- CoAlRuCu (space group I4/mmm): DFT-LDA (remark: doubtful: it includes the strain energy of another functional's geometry) energy of mixing from CoRu2Cu and CoAl2Cu in the P4/mmm structure -53.86 meV/atom